{"formula": "monoclinic ZrO2", "sg": "P21/c", "case": "Ag on Zr's site", "xc": "G0W0@r²SCAN + r²SCAN relaxation energies", "remark": "less sure for a partly filled d or f shell; the host's gap may be too narrow; not converged with the cell's size; not checked against measurements", "(−1/−2) level relative to the valence band maximum [eV]": 2.10, "(−2/−3) level relative to the valence band maximum [eV]": 2.87}